Computed values

## GaGeSe3 (#162)
r2SCAN+rVV10 results
Ge quadrupolar coupling magnitude: 33.9 MHz
highest zero-field quadrupole resonance frequency of the Ge nuclei: 5.65 MHz
selenium electric field gradient (V_zz): 24.2 ×10²¹ V/m²
η_Q(Se): 0.26

## Hf3Ir2CuAl3 (P-62m)
r2SCAN results
Cu quadrupolar coupling magnitude: 20.8 MHz
highest zero-field quadrupole resonance frequency of the Cu nuclei: 10.4 MHz
aluminum electric field gradient (V_zz): 1.66 ×10²¹ V/m²
η_Q(Al): 0.92
Al quadrupolar coupling magnitude: 5.87 MHz
highest zero-field quadrupole resonance frequency of the Al nuclei: 1.57 MHz

## SrAuZn (#12)
r2SCAN results
Zn quadrupolar coupling magnitude: 9.81 MHz
highest zero-field quadrupole resonance frequency of the Zn nuclei: 2.93 MHz

## CaScCu2Ga2 (#164)
r2SCAN results
Sc quadrupolar coupling magnitude: 5.97 MHz
highest zero-field quadrupole resonance frequency of the Sc nuclei: 1.28 MHz
copper electric field gradient (V_zz): 4.97 ×10²¹ V/m²
η_Q(Cu): 0.00
Cu quadrupolar coupling magnitude: 26.4 MHz
highest zero-field quadrupole resonance frequency of the Cu nuclei: 13.2 MHz

## Sc2MnAl3 (#194)
r2SCAN results
Mn quadrupolar coupling magnitude: 6.35 MHz
highest zero-field quadrupole resonance frequency of the Mn nuclei: 1.90 MHz
aluminum electric field gradient (V_zz): -1.58 ×10²¹ V/m²
η_Q(Al): 0.30
Al quadrupolar coupling magnitude: 5.59 MHz
highest zero-field quadrupole resonance frequency of the Al nuclei: 1.65 MHz

## ZrCuZn (P63/mmc)
r2SCAN results
Cu quadrupolar coupling magnitude: 23.9 MHz
highest zero-field quadrupole resonance frequency of the Cu nuclei: 12.0 MHz
zinc electric field gradient (V_zz): 6.34 ×10²¹ V/m²
η_Q(Zn): 0.00
Zn quadrupolar coupling magnitude: 18.7 MHz
highest zero-field quadrupole resonance frequency of the Zn nuclei: 5.61 MHz

## NiCo3Te8 (#166)
r2SCAN+rVV10 results
Co quadrupolar coupling magnitude: 16.9 MHz
highest zero-field quadrupole resonance frequency of the Co nuclei: 3.62 MHz

## TiTaNb6 (#38)
r2SCAN results
Ta quadrupolar coupling magnitude: 83.6 MHz
highest zero-field quadrupole resonance frequency of the Ta nuclei: 17.9 MHz

## Mg2TaRh5B2 (#127)
r2SCAN results
Ta quadrupolar coupling magnitude: 952 MHz
highest zero-field quadrupole resonance frequency of the Ta nuclei: 204 MHz
boron electric field gradient (V_zz): -0.21 ×10²¹ V/m²
η_Q(B): 0.22
B quadrupolar coupling magnitude: 0.202 MHz
highest zero-field quadrupole resonance frequency of the B nuclei: 0.102 MHz

## Sr2PdAg3In4 (#115)
r2SCAN results
Pd quadrupolar coupling magnitude: 56.0 MHz
highest zero-field quadrupole resonance frequency of the Pd nuclei: 16.8 MHz

## CaRuIn4 (Cmcm)
r2SCAN results
Ru quadrupolar coupling magnitude: 45.0 MHz
highest zero-field quadrupole resonance frequency of the Ru nuclei: 13.2 MHz

## LaMnAl4 (Pmma)
r2SCAN results
Mn quadrupolar coupling magnitude: 22.7 MHz
highest zero-field quadrupole resonance frequency of the Mn nuclei: 6.77 MHz

## Ba2CoRhO6 (#139)
r2SCAN+U results
Co quadrupolar coupling magnitude: 101 MHz
highest zero-field quadrupole resonance frequency of the Co nuclei: 21.7 MHz
rhodium electric field gradient (V_zz): -1.79 ×10²¹ V/m²
η_Q(Rh): 0.00

## CsInCl2 (#12)
r2SCAN+rVV10 results
In quadrupolar coupling magnitude: 223 MHz
highest zero-field quadrupole resonance frequency of the In nuclei: 36.7 MHz

## KHfCl14 (#1)
r2SCAN+rVV10 results
Hf quadrupolar coupling magnitude: 1726 MHz
highest zero-field quadrupole resonance frequency of the Hf nuclei: 360 MHz

## KTaBr3Cl3 (#160)
r2SCAN+rVV10 results
Ta quadrupolar coupling magnitude: 28.2 MHz
highest zero-field quadrupole resonance frequency of the Ta nuclei: 6.05 MHz
bromine electric field gradient (V_zz): 18.8 ×10²¹ V/m²
η_Q(Br): 0.41
Br quadrupolar coupling magnitude: 140 MHz
highest zero-field quadrupole resonance frequency of the Br nuclei: 72.2 MHz